Calculated properties

crystal; space group; theory; average volume per atom [Å3/atom]
MoVTi2N2; Imm2, No. 44; r²SCAN; 11.9
ordered Ga0.5Al0.5N; P3m1, No. 156; PET-OMat-S (machine-learned potential); 11.2